First-principles data

| crystal | space group | system | method | remark | surface energy σ [J m-2] |
|---|---|---|---|---|---|
| Hf3Co2NiSi3 | P3m1 | (11-20) surface, 3.9 Å film | PBEsol | - | 1.88 |
| Ti-Ni compound Ti5Ni7 | P-3m1 | (10-10) facet, film thickness 12.4 Å | HISS | doubtful: it includes the strain energy of another functional's geometry | 2.13 |
| BaAgVTe3 (barium silver vanadium telluride) | P21/m | (010) facet, film thickness 8.5 Å | r2SCAN | - | 0.40 |
| Cu-Zn compound Cu2Zn3 | Fdd2 | (100) facet, film thickness 8.7 Å | BEEF-vdW | doubtful: it includes the strain energy of another functional's geometry | 0.77 |
| Sn3P4 | R-3m | (11-20) surface, 4.1 Å film | HISS | doubtful: it includes the strain energy of another functional's geometry | 0.46 |
| (110)-oriented L21 ScPd2Ga surface | - | film thickness 15.6 Å | SevenNet-l3i5 (machine-learned potential) | - | 0.93 |
| Au-Sn-Bi compound Au3Sn2Bi2 | C2/m | (110) facet, film thickness 8.1 Å | HSE06 | doubtful: it includes the strain energy of another functional's geometry | 0.41 |
| (11-20)-oriented ordered AlP0.75As0.25 surface | P3m1 | film thickness 5.8 Å | LDA | doubtful: it includes the strain energy of another functional's geometry | 1.00 |
| (001)-oriented BaAsF surface | Cmcm | film thickness 6.5 Å | PBEsol | - | 0.56 |
| ZrNb2CrC4 (zirconium niobium chromium carbide) | R3m | (11-20) facet, film thickness 4.7 Å | r2SCAN | doubtful | 3.22 |
| VBiO3 (vanadium bismuth oxide) | Pnma | (100) facet, film thickness 8.4 Å | r2SCAN | - | 0.97 |
| Pt-Ni-Cu compound PtNiCu6 | C2/m | (010) facet, film thickness 3.6 Å | PBEsol | - | 1.98 |
| (010)-oriented Sn5GeSe6 surface | C2/m | film thickness 6.2 Å | MACE-MPA-0 (machine-learned potential) | - | 0.40 |
| (001)-oriented β-BiFeO3 surface | Pnma | film thickness 5.4 Å | PBEsol | not the ground state | 0.50 |
| (100)-oriented Cu2MnSiS4 surface | I-42m | film thickness 10.6 Å | PBEsol | - | 0.93 |
| ScZrPSe | R3m | (11-20) surface, 7.3 Å film | PET-OMat-S (machine-learned potential) | - | 1.22 |